nickel monosilicide in Pnma, vacancy-assisted In migration, Si-site species + V_Si pair, cell setting with b < a < c / RPBE on r2SCAN geometries (remark: not checked against measurements; an upper bound; activation energies built on it missed their lab check) / migration energy along [010] 1.39 eV / upper bound on the migration barrier for three-dimensional diffusion 1.61 eV / energy of the highest solute–vacancy exchange transition state above the lowest-energy solute–vacancy pair 0.36 eV
the gas-phase reaction Si(OCH3)3(CH2CH2CH3) + HOSiH2OSiH2OH → Si(OCH3)2(CH2CH2CH3)(OSiH2OSiH2OH) + CH3OH, second reactant: a molecular model of a pair of neighbouring silanols; surface modeled: silica / PBE0-D3(BJ)//ωB97X-D3(BJ) (remark: not checked against measurements; a proton relay through the neighboring OH wasn't searched, and can be far lower) / activation enthalpy at 298 K relative to the separated reactants on the singlet surface 47.2 kJ mol⁻¹
coherent epitaxial Co film on Pt(110) / RPBE (remark: the same calculation in r2SCAN+rVV10 missed its lab check on wetting; two layers have merged into one denser, buckled layer; a layer relaxed to another structure in this method) / energy change per atom on transferring metal from its unstrained bulk to monolayer 3 -0.34 eV
the reaction CH3CH2CH3* → CH3CH2CH2* + H* on Co(0001) / r2SCAN+rVV10//rev-vdW-DF2 (remark: not checked against measurements) / reaction energy for separately adsorbed reactants and products -0.18 eV
gas-phase reaction Al(acac)(CH3)2 → Al(CH3C(O)CHC(CH2)O)(CH3) + CH4, acac: acetylacetonate / transition-state theory on ωB97M(2)//PBE0-D3(BJ) with Lindemann falloff (remark: the same calculation in ωB97M-V missed its lab check on main-group rates) / common logarithm of the gas-phase rate coefficient in s⁻¹ at 300 °C, N2 pressure 100 Pa -8.6
4H-silicon carbide in P63mc, pair made of a Cl dopant on a C site and a Si vacancy, 4H polytype, charge 0, spin 1/2, on the hexagonal site of C and the quasi-cubic site of Si, about C1 symmetry, nucleus: Si with 4 C at 1.84 to 1.90 Å, 1.84 Å from the atom with the most spin, the higher in isotropic coupling's size of 2 such / HSE06 hybrid DFT / Voronoi spin population of the atom 0.003 electrons / spin-up minus spin-down s occupation in the atom's PAW sphere -0.003 electrons / l = 1 component of the spin population in the atom's PAW sphere -0.009 electrons / atomic d spin population ρd (PAW sphere) 0.009 electrons
reaction Ir(C2H4)2Cp(g) + 9 (CH3)2NNH2(g) → Ir(s) + 9 CH3NCH2(g) + 9 HCN(g) + 31/2 H2(g) / RPBE//rev-vdW-DF2 (remark: this method missed its lab check, putting depositions too far uphill) / electronic reaction energy ΔEr 11.78 eV / Gibbs free energy of reaction at 200 °C and 1 bar partial pressure of each gas -8.85 eV / Gibbs free energy of reaction at 300 °C and 1 bar partial pressure of each gas -12.23 eV / Gibbs free energy of reaction at 400 °C and 1 bar partial pressure of each gas -15.66 eV
monoclinic hafnia in P21/c, pair made of a C dopant on an O site and a Si dopant on a Hf site, charge +4, at a 3-fold site of O, C1 symmetry, local vibrational mode: the 2nd highest of 3, mainly a stretch of O-C / r2SCAN meta-GGA (remark: its lab check passed, but had no case like this) / mode frequency (harmonic) 1355 1/cm / vibrational frequency in the harmonic approximation with the defect's C labelled as ¹³C rather than ¹²C 1320 1/cm / harmonic wavenumber after ¹⁶O → ¹⁸O isotopic substitution of one oxygen atom 1.30 Å from the defect's carbon 1333 1/cm
one Cu atom on free-standing monolayer 1H-MoS2 with one S vacancy in the upper face, at 2% biaxial tension, at the transition state for passing through / r2SCAN+rVV10 / out-of-plane position relative to the sheet centre plane -1.41 angstrom / Bader effective charge of Cu, positive for electron loss 0.35 e / Hirshfeld atomic spin moment, Cu 0.02 μ_B / total spin magnetic moment 1 μ_B / minimum Cu–S distance 2.08 angstrom / minimum Cu–Mo distance 2.60 angstrom
wz-ZnO with a cation-site Cd concentration of 50%, cell and ions relaxed to zero stress, single Zn24Cd24O48 SQS cell / HSE06 hybrid DFT (remark: this method missed its lab check) / calculated bandgap (counting any defect levels) 1.60 eV
bare (0001) face of ruthenium, reaction Ru(cymene)(chd) → C16H21Ru* + H* (by C-H scission; Ru(cymene)(chd) = (1,3-cyclohexadiene)(p-cymene)ruthenium) at a full inhibitor layer of acetylacetone (enol) (bound by Hacac → C5H7O2* + ½ H2; 2.5 per nm²), 1.57 nm² periodic slab model / r2SCAN+rVV10 (remark: the inhibitors move aside, over an unknown barrier) / r‡(C–H) for the reacting atoms 1.61 angstrom / r‡(H–Ru) for the reacting atoms 1.67 angstrom / r‡(C–Ru) for the reacting atoms 2.17 angstrom
IGZO in P2/m, Cr dopant on a Ga site, ordered Ga/Zn rows, net charge +1, S = 1 spin state, roughly Cs-symmetric / HSE06 hybrid DFT / N↑ − N↓ summed over all Cr atoms 1.95 electrons / N↑ − N↓ summed over all Ga atoms 0.01 electrons / N↑ − N↓ summed over all In atoms 0.01 electrons / N↑ − N↓ summed over all O atoms 0.04 electrons / N↑ − N↓ summed over all Zn atoms 0.00 electrons
LiIrIn2 in Fm-3m, (111) top surface, current along [10-1], single crystal with fully diffuse surfaces / r2SCAN + a Boltzmann size-effect model (remark: not checked against measurements; its bulk resistivity comes from a calculation that missed its lab check) / electrical resistivity at T = 295 K for a square cross-section interconnect line with 5 nm width 28.7 μΩ cm / electrical resistivity at T = 295 K for a square cross-section interconnect line with 10 nm width 18.7 μΩ cm / electrical resistivity at T = 295 K for a square cross-section interconnect line with 20 nm width 13.7 μΩ cm
[Cu(C4H13N3)(H2O)2]²⁺(aq), square pyramidal, doublet, ligand bound by 3 amine N; ligand, in any protonation state: diethylenetriamine / B3LYP-D4/C-PCM with no outer waters / highest vibrational wavenumber in the harmonic approximation 3837 1/cm
Y/V co-substituted rutile TiO2 (1 Y and 1 V per 8 f.u., each replacing one Ti), lowest-energy config. found, stress = 0, SG Cm, ideal rutile axes, a ≤ b / DFT-LDA (remark: not checked against measurements; functionals give different forms of the rutile cell; the cell is polar, so this may be a frozen ferroelectric's response; undoped rutile TiO2 comes out much too soft; includes local shifts around the defects) / point-charge polarization with formal ionic charges 10.6 μC/cm²
Mg-substituted Si site in an a-SiO2 stack with Mo(110) electrodes on both sides and 1.8 more O per square nanometre, interface 1, a-SiO2 side, 3.2 Å from the electrode's surface plane, site bonded to 4 O, 8.9×10¹³ /cm² / GGA-PBEsol (remark: one site in one model; includes another atom's leaving its site) / number of electrons donated to the metal gate by the defect, Bader partitioning -1.15 / Q_Bader(Mg) 1.73 e